Computed values

- SrPtSb [P-6m2]: WC electronic DOS in a window of about ±0.2 eV centered on the Fermi energy 0.479 states/eV per atom, average electron speed at the Fermi level 6.218 10⁵ m/s
- tetragonal InSb [I-4m2], cell parameters taken from GaSb: PBEsol electronic DOS in a window of about ±0.2 eV centered on the Fermi energy 0.343 states/eV per atom, average electron speed at the Fermi level 13.10 10⁵ m/s
- cubic Mn2NiSi [F-43m], cell parameters taken from Mn2RuSi: r2SCAN electronic DOS in a window of about ±0.2 eV centered on the Fermi energy 1.251 states/eV per atom, average electron speed at the Fermi level 1.938 10⁵ m/s, spin polarization near E_F -72.24 %, maximum spin magnetic moment on a single atom 3.846 μ_B
- monoclinic Si5C4Ge [Cm], +0.8% isotropic strain within the (001) plane: PBEsol electronic DOS in a window of about ±0.2 eV centered on the Fermi energy 0.102 states/eV per atom, average in-plane stress (σ_xx + σ_yy)/2 (tensile > 0) 2.588 GPa